Computed values

| Compound | Symmetry | Case | Theory | Remark | Result |
|---|---|---|---|---|---|
| PtNiGeO₅ | Cc | - | r2SCAN+U | - | ρ 8.19 g/cc; energy above the convex hull of competing phases 71 meV per atom |
| Al₃Pd₂Fe | P3̄m1 | double counting: fixed, bands: r2scan, kelvin: 600 | r2SCAN+DMFT at 600 K with a fixed double counting | - | DMFT magnetic-ion character of the band-edge states (lesser of the two edge values, 0 if there is no gap or a broad band defines it) 0.00 % |
| Pb₄Tl₂Cs₃ | Immm | - | DFT (r2SCAN) | - | average volume per atom 44.7 Å^3/atom |
| In₃GdO₆ | Ia3̄ | - | DFT (r2SCAN) | the magnetic order is undecided | maximum local magnetic moment 6.85 μ_B; magnetic polarization J 0.59 T; lowest energy among non-FM spin configurations, referenced to FM 0.0 meV per magnetic atom |
| Ru₃LuB₂ | P6/mmm | - | DFT (r2SCAN) | - | shear modulus of elasticity 114 GPa; Young modulus 295 GPa |
| Mo₂HfO₆ | P2₁ | - | DFT (r2SCAN) | - | average volume per atom 11.6 Å^3/atom |
| BaAl2O3(TeO3) | Pm | - | DFT (r2SCAN) | - | formation energy -2.58 eV per atom |
| AlZr₂Sb₂ | Immm | - | r2SCAN+rVV10 | - | ρ 6.78 g/cc; energy above the convex hull of competing phases 156 meV per atom; cohesive energy per atom 4.83 eV per atom; DOS at the Fermi level 0.52 per eV per atom |
| Li5AlS4 | Pnma | - | DFT (r2SCAN) | - | shear modulus of elasticity 20 GPa; Young modulus 50 GPa |
| AgZn2GaS4 | Pmn21 | - | r2SCAN+rVV10 | - | average volume per atom 20.3 Å^3/atom |
| VAg₃O₄ | Pmn2₁ | - | DFT (r2SCAN) | - | formation energy -1.22 eV per atom |
| SrSnGe3 | R-3m | - | r2SCAN+rVV10 | - | formation energy -0.29 eV per atom |
| Fe₂SrO₅ | Pbam | - | r2SCAN+U | - | ρ 4.82 g/cc; energy above the convex hull of competing phases 65 meV per atom |
| VNiF₄ | I4/mmm | - | r2SCAN+U | - | total magnetic moment per atom 0.00 μB per atom |
| TcZrO₄ | P4̄2₁m | - | DFT (r2SCAN) | - | formation energy -2.65 eV per atom |
| FeMoO3 | P-31c | - | r2SCAN+U | - | energy gain ΔE of the lowest spin order identified, collinear or noncollinear, vs. the candidate's own order 0.0 meV per magnetic atom; frozen-geometry noncollinear (NCL) energy gain 0.0 meV per magnetic atom; energy lowering from the most stable collinear to a non-collinear spin structure 0.0 meV per magnetic atom; stabilisation energy of non-coplanar magnetic order with respect to the lowest-energy planar or collinear order 0.0 meV per magnetic atom; energy gain of the most stable spin configuration, collinear or otherwise, over ferromagnetic alignment 350 meV per magnetic atom; net magnetization after relaxing the spin orientations 0.00 T |
| Sc₃LaO₆ | P6₃/m | - | DFT (r2SCAN) | - | formation energy -3.75 eV per atom |
| Ru₂TiO₆ | P4₂/mnm | non-spin-polarized | r2SCAN+U | - | bulk modulus B0 268 GPa |
| FeNi2Zn | Fm-3m | - | DFT (r2SCAN) | - | formation energy -0.13 eV per atom |
| HgBaKSb | P4/nmm | - | DFT (r2SCAN) | - | bulk modulus B0 19 GPa |
| VMoC | P21212 | - | DFT (r2SCAN) | - | formation energy -0.38 eV per atom |
| RbSbO3 | Pn-3 | - | DFT (r2SCAN) | - | shear modulus of elasticity 55 GPa; Young modulus 138 GPa |
| VAuO₄ | P1̄ | - | the learned potential PET-OMATPES, at its own relaxed structure and not DFT's | - | volume after relaxation with a machine learning potential 11.98 Å^3/atom; MLIP formation energy (MLIP-relaxed structures) -1.383 eV per atom; MLIP energy above competing phases (MLIP-relaxed structures) 55 meV per atom |
| NiGe₄ | P3₁21 | - | DFT (r2SCAN) | - | ρ 6.94 g/cc; energy above the convex hull of competing phases 218 meV per atom; cohesive energy per atom 3.92 eV per atom; DOS at the Fermi level 0.36 per eV per atom |
| Zn₃Ni | Pm3̄m | - | DFT (r2SCAN) | - | bulk modulus B0 135 GPa |
| MnYTe₃ | P1̄ | - | r2SCAN+rVV10 | - | ρ 5.04 g/cc; energy above the convex hull of competing phases 112 meV per atom; cohesive energy per atom 4.03 eV per atom |
| RhCo₂Li | Pm | - | DFT (r2SCAN) | the magnetic order is undecided | maximum local magnetic moment 2.03 μ_B; magnetic polarization J 0.98 T; unsigned degree of spin polarisation at EF 50 %; lowest energy among non-FM spin configurations, referenced to FM 0.0 meV per magnetic atom |
| TlInSe2 | I4/mcm | (110) surface | r2SCAN+rVV10 | - | ionization potential (IP) 4.63 eV |
| TiRhInO₅ | Cc | - | DFT (r2SCAN) | - | total magnetic moment per atom 0.00 μB per atom |
| Al₇In₅Be₆Si₆N₂₄ | P1 | - | DFT (r2SCAN) | - | formation energy -1.14 eV per atom |
| VNb₅S₈ | Pbam | - | DFT (r2SCAN) | - | shear modulus of elasticity 79 GPa; Young modulus 191 GPa |
| Ta₂ZrC₂ | Cm | - | DFT (r2SCAN) | - | formation energy -0.71 eV per atom |